compound & space group & case & theory & remark & result \\
\hline
Al$_{4}$Sb$_{3}$As & P-43m & Si$_{\mathrm{i}}$, alloy with an ordered atomic arrangement & r2SCAN+rVV10 & - & Bader charge on Si for defect charge state q = +2 0.10 e; Bader charge on Si for defect charge state q = 0 -0.91 e \\
Si on Ti's site in a stack of amorphous HfO2 and amorphous SiO2 between TiN(001) electrodes with 1.7 more O per nm² & - & in the electrode's outer plane at interface 1 (with the amorphous HfO2), at a site bonded to 5 N + 1 O, 8.6×10¹³ per cm² & hybrid DFT (HSE06) & one site in one model & Bader charge of the Si atom 3.09 e \\